First-principles data

| compound | system | functional | remark | result |
|---|---|---|---|---|
| GaN (wurtzite), Cr content 16.7% of cation sites | zero stress, single Ga40Cr8N48 SQS, homogeneous polarization switching via the nonpolar h-BN-like phase | HSE06 on r²SCAN+rVV10 geometries | - | calculated band gap (at the transition state) 1.85 eV |
| rutile TiO2 with 1 Ti replaced by Gd and 1 by Ta in a supercell of 16 formula units | lowest in energy of the arrangements tried, relaxed to σij = 0, Cm space group | HSE06 on r²SCAN+rVV10 geometries | not checked against measurements; the rutile cell can't hold a distortion that may lower it; 4f levels left out | calculated band gap 3.39 eV |
| (Sc, W) co-doped monoclinic HfO2 (P21/c) with 6.25% Sc and 3.12% W on the cation sites | σ = 0, single SQS configuration, Hf29Sc2WO64 | HSE06 on r²SCAN+rVV10 geometries | not checked against measurements | calculated band gap (counting any defect levels) 3.80 eV |
| wurtzite GaN with Zn on 16.7% of the cation sites and Ge on 16.7% of the cation sites | stress-free, one quasi-random Ga32Zn8Ge8N48 cell, uniform polarization reversal through the layered hexagonal structure | HSE06 on r²SCAN+rVV10 geometries | - | calculated band gap (at the transition state) 2.03 eV |
| Zn0.67Mg0.33O (wurtzite), Be content 4.17% of cation sites | σ = 0, single SQS configuration, Zn30Mg16Be2O48 | hybrid DFT (HSE06) | this method missed its lab check | calculated band gap (counting any defect levels) 3.40 eV |
| planar-constrained hexagonal h-GaN with 8.33% of the cations replaced by Ca and 8.33% by Si | lattice-matched in plane to wurtzite (0001), biaxially strained by +2%, one SQS supercell (Ga40Ca4Si4N48) | DFT (LDA) | the same calculation in HSE06 missed its lab check | calculated band gap (counting any defect levels) 1.71 eV |
| orthorhombic antipolar ZrO2 (space group No. 61, Pbca) containing barium on 6.25% of its cation sites and charge-balancing oxygen vacancies on 3.12% of its O sites | on a (111) polar-phase template at 0% epitaxial strain, in its own energetically favored orientation, one Zr30Ba2O62 quasirandom configuration | HSE06 on r²SCAN+rVV10 geometries | not checked against measurements | calculated band gap (counting any defect levels) 5.32 eV |
| 6-layer MoS2 stack with AbA CaC AbA BcB CaC AbA stacking | stacking sequence read from the bottom up, capital letters denote anions | HSE06 on r²SCAN+rVV10 geometries | not checked against measurements | calculated band gap 1.41 eV |
| ZnS (wurtzite), Cd content 41.7% of cation sites | σ = 0, single SQS configuration, Zn28Cd20S48 | DFT (r2SCAN) | the same calculation in HSE06 missed its lab check | calculated band gap (counting any defect levels) 2.14 eV |
| rutile TiO2 with 1 Sc for Ti and 1 P for Ti in 16 formula units | lowest arrangement found, stress-free, space group Fmm2 | DD-PBE0 on r²SCAN+rVV10 geometries | not checked against measurements | calculated band gap 2.99 eV |
| Pca2₁ ZrO2 | (011) film, +3% biaxial strain, homogeneous switching with exchange of the polar and spacer layers | HSE06 on r²SCAN+rVV10 geometries | - | calculated band gap (at the transition state) 5.78 eV |
| Ca-doped Sr5Ti4O13 (Ruddlesden-Popper phase, 4 Sr replaced per 2 formula units) | stress-free C2221 structure, lowest-energy arrangement identified | HSE06 on r²SCAN+rVV10 geometries | not checked against measurements | calculated band gap 3.43 eV |
| polar o-HfO2 with 6.25% of the cations replaced by Sc and 1.56% of the O sites left vacant as compensation | (001)-oriented film at +2% biaxial strain, single Hf30Sc2O63 special quasirandom structure, lowest unconstrained polarization-switching path found for 32 formula units | HSE06 on r²SCAN+rVV10 geometries | - | calculated band gap (at the transition state) 5.29 eV |
| polar orthorhombic Hf0.5Zr0.5O2 with Ti substituting for 12.5% of the cations | (001) film, -2% biaxial strain, one Hf14Zr14Ti4O64 SQS | DFT (LDA) | not checked against measurements | calculated band gap (counting any defect levels) 3.00 eV |
| wurtzite AlN with Mg on 25% of the cation sites and Hf on 25% of the cation sites, with the dopants filling adjacent basal planes in turn | stress-free, Al24Mg12Hf12N48 cell | HSE06 on r²SCAN+rVV10 geometries | this method missed its lab check | calculated band gap (counting any defect levels) 3.06 eV |
| an NbOI2-type monolayer of NbOCl2 | at -1% biaxial strain, relaxed from a polar start | HSE06 on r²SCAN+rVV10 geometries | not checked against measurements | calculated band gap 1.79 eV |
| Ruddlesden–Popper (RP) compound Ba4Ti3O10 | (001) film, +2% biaxial strain, Fmm2 | DFT (LDA) | not checked against measurements | calculated band gap 2.29 eV |
| B3-type AlN with cation-site occupancies of 8.33% Sr and 8.33% Ge | σ = 0, single SQS configuration, Al40Sr4Ge4N48 | DFT-PBEsol | the same calculation in HSE06 missed its lab check | calculated band gap (counting any defect levels) 2.00 eV |
| (Si, Ce):Hf0.5Zr0.5O2, antipolar orthorhombic Pbca, Si/(all cations) = 6.25%, Ce/(all cations) = 6.25% | σ = 0, single SQS configuration, Hf14Zr14Si2Ce2O64 | r²SCAN+rVV10 | not checked against measurements | calculated band gap (counting any defect levels) 2.19 eV |
| B3-type GaN with cation-site occupancies of 12.5% Be and 12.5% Ti | σ = 0, single SQS configuration, Ga36Be6Ti6N48 | DFT (LDA) | the same calculation in HSE06 missed its lab check | calculated band gap (counting any defect levels) 2.10 eV |
| La,W-codoped polar orthorhombic ZrO2 (Pca2₁) with 6.25% La and 3.12% W on the cation sites | σ = 0, single SQS configuration, Zr29La2WO64 | HSE06 on r²SCAN+rVV10 geometries | not checked against measurements | calculated band gap (counting any defect levels) 4.05 eV |
| polar orthorhombic HfO2 with Ti substituting for 12.5% of the cations | -2% biaxially strained (001) film, disorder represented by a single Hf28Ti4O64 SQS, concerted polarization flip along the tetragonal pathway | HSE06 on r²SCAN+rVV10 geometries | the tetragonal structure is distorted | calculated band gap (at the transition state) 4.71 eV |
| wurtzite GaN co-doped with Ca (25% of cation sites) and Nb (12.5% of cation sites) | fully relaxed, one Ga30Ca12Nb6N48 SQS, lowest unconstrained polarization switching pathway found for 48 f.u. | HSE06 on r²SCAN+rVV10 geometries | - | calculated band gap (at the transition state) 2.28 eV |
| tetragonal (P42/nmc) Hf0.5Zr0.5O2 with Ba on 6.25% of the cation sites and W on 6.25% of the cation sites | stress-free, one quasi-random Hf14Zr14Ba2W2O64 cell | r²SCAN+rVV10 | not checked against measurements; the tetragonal cell is distorted, and is tetragonal only on average | calculated band gap (counting any defect levels) 3.22 eV |
| perovskite SrZrO3 with 2 Hf for Zr in 8 formula units | one quasi-random cell, stress-free, space group P21/m | DFT-PBEsol | not checked against measurements | calculated band gap 3.83 eV |
| a (101) superlattice of rutile TiO2 and SnO2 | 3 and 1 cation planes in turn, stress-free, space group Pc | r²SCAN+rVV10 | not checked against measurements; the rutile cell can't hold a distortion that may lower it | calculated band gap 2.38 eV |
| layered hexagonal (held flat) AlN with C on 2.08% of the anion sites and O on 2.08% of the anion sites | fully relaxed Al48CN46O supercell | HSE06 on r²SCAN+rVV10 geometries | this method missed its lab check | calculated band gap (counting any defect levels) 4.60 eV |
| planar-constrained hexagonal h-AlN with 8.33% of the cations replaced by In and 8.33% by Lu | σ = 0, single SQS configuration, Al40In4Lu4N48 | DFT (r2SCAN) | the same calculation in HSE06 missed its lab check | calculated band gap (counting any defect levels) 2.93 eV |
| polar orthorhombic ZrO2 with Sn substituting for 6.25% of the cations | on a (111) polar-phase template at +2% epitaxial strain, in its own energetically favored orientation, one Zr30Sn2O64 quasirandom configuration | DFT (LDA) | not checked against measurements | calculated band gap (counting any defect levels) 3.59 eV |
| antipolar orthorhombic (Pbca) Hf0.5Zr0.5O2 with Sc on 6.25% of the cation sites and H on 3.12% of the anion sites | stress-free, one quasi-random Hf15Zr15Sc2O62H2 cell | HSE06 on r²SCAN+rVV10 geometries | not checked against measurements | calculated band gap (counting any defect levels) 5.54 eV |
| layered hexagonal (held flat) Al0.75Sc0.25N with Si on 6.25% of the cation sites and compensating vacancies on 2.08% of the cation sites | clamped to the wurtzite phase's (0001) plane at -2% biaxial strain, one quasi-random Al32Sc12Si3N48 cell | DFT-PBEsol | the same calculation in HSE06 missed its lab check | calculated band gap (counting any defect levels) 1.87 eV |
| 2L In2S3 (α-In2Se3 type, fourfold sides inward, AcBbA BcCaB) | under +4% biaxial strain, stacking listed bottom to top, anions in uppercase | HSE06 on r²SCAN+rVV10 geometries | not checked against measurements | calculated band gap 1.56 eV |